## InGa3PAs2Sb (Pmm2)
r2SCAN results
remark: doubtful: it includes the strain energy of another functional's geometry
formation energy referenced to the Pmm2 phases of In4PAs2Sb and Ga4PAs2Sb: 0.357 meV/atom